Simulation summary

* (11-1)-oriented Ag2GeTe3 surface (space group Cc): r²SCAN+rVV10 surface energy σ 0.41 J m-2
* Cu5Re2O10 (space group P-1): DFT (r2SCAN) total magnetic moment per atom 0.06 Bohr magnetons per atom
* dicopper oxide (space group Pbcm): r²SCAN+U+rVV10 compression modulus 65 GPa; vs observed: Cu2O (Pn-3m): bulk modulus 105 GPa
* La2Bi9SnO2Se7 (space group Cm): DFT (r2SCAN) total magnetic moment per atom 0.00 Bohr magnetons per atom
* CsSiF5 (space group C2): r²SCAN+rVV10 ρ 3.26 g/cm³, E_hull (compound itself excluded from the hull) 45 meV/atom, cohesive energy Ec 4.84 eV/atom
* Y6WO12 (space group R-3), neutral O monovacancy: DFT (r2SCAN) change in total cell magnetization due to one vacancy 0.00 μB
* LaCo (space group Cmcm): DFT (r2SCAN) ΔEf 0.03 eV/atom
* PdSbAs (space group P213): r²SCAN+rVV10 G 49 GPa, E-modulus 127 GPa
* Cd2Ga2Te5 (space group C2): DFT (r2SCAN) electronic contribution to the dielectric constant from r2SCAN 8.47
* RbSrSb (space group P4/nmm): the study of doping limits (r²SCAN+rVV10, against HSE06's band edges) E_pin(p-type) − E_VBM 1.01 eV, n-type Fermi-level limit below EC -0.31 eV
* trivanadium heptaoxide (space group P4/nmm): DFT (r2SCAN) compression modulus 178 GPa
* NiSn3 (space group Cmce): DFT (r2SCAN) G 37 GPa, E-modulus 94 GPa
* Re2Si3 (space group I4/mmm): DFT (r2SCAN) ΔEf -0.33 eV/atom
* (010)-oriented Y2MgGeO6 surface (space group P21/c): G0W0@r²SCAN, with the vacuum from r²SCAN IP (G0W0, most stable surface) 8.43 eV, EA (G0W0, most stable surface) 0.92 eV
* LiAuSc6I12 (space group R-3): r²SCAN+rVV10 ρ 5.10 g/cm³, E_hull (compound itself excluded from the hull) -8 meV/atom, cohesive energy Ec 3.73 eV/atom
* BaThS2 (space group R-3m): DFT (r2SCAN) ρ 6.63 g/cm³, E_hull (compound itself excluded from the hull) 88 meV/atom, cohesive energy Ec 5.62 eV/atom, DOS at the Fermi level 0.53 per eV per atom
* (02-21)-oriented Li3Sb(OH)6Cl2 surface (space group R-3m): DFT (r2SCAN) surface energy σ 0.29 J m-2
* Cs2W2O7 (space group Cmce): r²SCAN+U+rVV10 ΔEf -2.26 eV/atom
* Ti7In2B12 (space group P-6m2): DFT (r2SCAN) G 136 GPa, E-modulus 333 GPa
* Sr2NiF6 (space group Pbca): r²SCAN+U+rVV10 atomic volume 13.3 Å3/atom
* K2HgSiO4 (space group I-4): DFT (r2SCAN) total magnetic moment per atom 0.00 Bohr magnetons per atom
* Mn13Si3 (space group P4mm): DFT (r2SCAN) (remark: the magnetic order is undecided) maximum local magnetic moment 3.63 μB, saturation magnetization 0.00 T, absolute spin polarisation at the Fermi level 0.00 %
* Nb5Ge3 (space group I4/mcm): DFT (r2SCAN) ρ 8.43 g/cm³, E_hull (compound itself excluded from the hull) -39 meV/atom, cohesive energy Ec 6.01 eV/atom, DOS at the Fermi level 0.41 per eV per atom; vs observed: density 8.55 g/cm³ (W5Si3 type, X-ray density)
* AlGe2AsO8 (space group Immm): r²SCAN+rVV10 total magnetic moment per atom 0.00 Bohr magnetons per atom
* Ni6ZnSnN2 (space group P4/mmm): DFT (r2SCAN) atomic volume 10.9 Å3/atom
* NaNbTe2 (space group P63/mmc): the study of doping limits (r²SCAN+rVV10, against HSE06's band edges) E_pin(p-type) − E_VBM -1.13 eV, n-type Fermi-level limit below EC 0.89 eV
* (001)-oriented NiCuZn2 surface (space group Pmmn), spin polarisation off: DFT (r2SCAN) surface energy σ 1.31 J m-2
* CuZr16CN14 (space group P3m1), spin polarisation off: DFT (r2SCAN) ΔEf -1.71 eV/atom
* barium trititanate (space group P21/m): DFT (r2SCAN) ρ 4.69 g/cm³, E_hull (compound itself excluded from the hull) 32 meV/atom, cohesive energy Ec 6.63 eV/atom; vs observed: BaTi3O7 (phase not stated): density 4.7 g/cm³ (pycnometric)
* MnTiO4 (space group P42/m): r²SCAN+U ρ 3.82 g/cm³, E_hull (compound itself excluded from the hull) 53 meV/atom
* ScIn7O12 (space group C2/c): DFT (r2SCAN) total magnetic moment per atom 0.00 Bohr magnetons per atom
* Pt2Ge5 (space group C2/c): DFT (r2SCAN) ΔEf -0.18 eV/atom